We ran r²SCAN on delafossite ScCuO2 (space group R-3m) (+3% biaxial strain in the (11-20) plane) and found that its strain energy is 22.87 meV/atom and its half-trace of the in-plane stress tensor (compression negative) is 9.470 GPa.

We ran MACE-MPA-0 (machine-learned potential) on monoclinic Hf3Zr2N4 (space group C2/m) ((001) plane strained biaxially by +2.4%, remaining dimensions unchanged) and found that its strain energy is 22.34 meV/atom and its half-trace of the in-plane stress tensor (compression negative) is 10.70 GPa.

When pyrochlore Bi2Sn2O7 (space group Fd-3m) (+1% uniaxial strain along [110]) is calculated with PET-MAD-S 1.6+D3(BJ) (machine-learned potential), the strain energy is 0.836 meV/atom and the applied uniaxial stress (σ > 0 for tension) is 1.957 GPa.

We ran MACE-MPA-0 (machine-learned potential) on tetragonal Mg2Ti2Ir2InAl (space group P-4m2) ((001) plane strained biaxially by +1%, remaining dimensions unchanged) and found that its strain energy is 3.112 meV/atom and its half-trace of the in-plane stress tensor (compression negative) is 3.019 GPa.

We ran rVV10 on hexagonal BTe3O3F15 (space group P6_3/m) (+3% isotropic strain within the (0001) plane) and found that its strain energy is 3.188 meV/atom and its half-trace of the in-plane stress tensor (compression negative) is 1.008 GPa.

When Y4Rh3Pt (space group P4/mmm) (+1% biaxial strain in the (110) plane) is calculated with GGA-PBEsol (remark: doubtful), the strain energy is 1.623 meV/atom.

When Sc6O (space group P-31m) (-3.6% biaxial strain in the (0001) plane, other dimensions held) is calculated with SevenNet-l3i5 (machine-learned potential), the strain energy is 44.31 meV/atom and the half-trace of the in-plane stress tensor (compression negative) is -8.674 GPa.

When monoclinic MgZn2InGaO6 (space group Pm) (+1% isotropic strain within the (001) plane) is calculated with PET-OMat-S (machine-learned potential), the strain energy is 2.005 meV/atom and the half-trace of the in-plane stress tensor (compression negative) is 2.582 GPa.

We ran MACE-MPA-0 (machine-learned potential) on monoclinic CoCuInSb (space group P2/m) (+0.8% strain applied along the [010] axis) and found that its strain energy is 0.276 meV/atom and its applied uniaxial stress (σ > 0 for tension) is 0.599 GPa.

When orthorhombic Ru2Ir3Co (space group Amm2) (+2% strain applied along the [100] axis) is calculated with SevenNet-0 (machine-learned potential), the strain energy is 4.118 meV/atom and the applied uniaxial stress (σ > 0 for tension) is 4.706 GPa.

We ran r²SCAN on trigonal Pd2In3 (space group P-3m1) (-1.2% isotropic strain within the (0001) plane) (remark: doubtful) and found that its strain energy is 3.614 meV/atom.

When rhombohedral BiOF (space group R-3m) (+1.5% shear deformation between [1-100] and [0001]) is calculated with r2SCAN+D4, the strain energy is 0.361 meV/atom and the shear stress is 0.506 GPa.

When monoclinic TaNbO5 (space group Pm) (+2.4% isotropic strain within the (001) plane) is calculated with GGA-PBEsol, the strain energy is 21.63 meV/atom and the half-trace of the in-plane stress tensor (compression negative) is 10.64 GPa.

When cubic Tl2WBr6 (space group Fm-3m) (-2% isotropic strain within the (111) plane) is calculated with PET-OMat-S (machine-learned potential), the strain energy is 2.295 meV/atom and the half-trace of the in-plane stress tensor (compression negative) is -0.572 GPa.

We ran r²SCAN on Ba3In2As2P2 (space group Cm) (-1.5% biaxial strain in the (001) plane) and found that its strain energy is 3.866 meV/atom and its half-trace of the in-plane stress tensor (compression negative) is -1.270 GPa.

When orthorhombic Zn2OCl2 (space group Fddd) (uniaxial strain ∥ [001]: +1.5%, transverse dimensions constant) is calculated with r²SCAN, the strain energy is 1.666 meV/atom and the applied uniaxial stress (σ > 0 for tension) is 2.159 GPa.

We ran rVV10 on orthorhombic TiBrI2 (space group Ama2) (+3% strain applied along the [010] axis) (remark: doubtful) and found that its strain energy is 2.080 meV/atom and its applied uniaxial stress (σ > 0 for tension) is 0.618 GPa.

When MnNi6Ga (space group P4/mmm) (-2.4% uniaxial strain along [001]) is calculated with LAK (remark: doubtful), the strain energy is 1.657 meV/atom and the applied uniaxial stress (σ > 0 for tension) is -1.853 GPa.

When D019 Ti3Sn (space group P6_3/mmc) (-1% isotropic strain within the (0001) plane) is calculated with r²SCAN, the strain energy is 3.253 meV/atom and the half-trace of the in-plane stress tensor (compression negative) is -2.699 GPa.

When monoclinic Sr2MnWO6 (space group P2_1/c) (+1.6% isotropic strain within the (100) plane) is calculated with CHGNet 0.3.0 (machine-learned potential) (remark: not the ground state), the strain energy is 3.214 meV/atom and the half-trace of the in-plane stress tensor (compression negative) is 2.371 GPa.

When orthorhombic Ta11Cr (space group Cmmm) ((100) plane strained biaxially by +1.6%, remaining dimensions unchanged) is calculated with PET-OMat-S (machine-learned potential), the strain energy is 10.79 meV/atom and the half-trace of the in-plane stress tensor (compression negative) is 5.934 GPa.

When monoclinic Mo3S4Se2 (space group Cm) (-1.5% isotropic strain within the (001) plane) is calculated with PET-OMat-S+D3(BJ) (machine-learned potential), the strain energy is 3.393 meV/atom and the half-trace of the in-plane stress tensor (compression negative) is -2.051 GPa.

We ran rVV10 on monoclinic C6H8Cl2N2Pd (space group P2/c) (+2% isotropic strain within the (010) plane) and found that its strain energy is 1.065 meV/atom and its half-trace of the in-plane stress tensor (compression negative) is 0.701 GPa.

When rhombohedral BaScB2O6 (space group R-3) (-1% strain applied along the [1-100] axis) is calculated with SevenNet-0 (machine-learned potential), the strain energy is 0.388 meV/atom and the applied uniaxial stress (σ > 0 for tension) is -0.886 GPa.